{"formula": "Ru", "sg": "P63/mmc", "case": "impurity-diffusion jump of one gallium atom into a neighboring ruthenium vacancy, 2.64 Å jump with fractional vector 0.33, 0.67, 0.5", "xc": "GGA-PBEsol", "remark": "not checked against measurements", "energy barrier [eV]": 0.75}